First-principles data

We ran r2SCAN+rVV10 on BiY2FeO6 (bismuth yttrium iron oxide) [#146] (remark: not the ground state) and found that its cell volume per atom is 13.8 Å³ per atom. We ran r2SCAN+D4 on Li4UO5 (lithium uranium oxide) [#87] and found that its cell volume per atom is 9.8 Å³ per atom.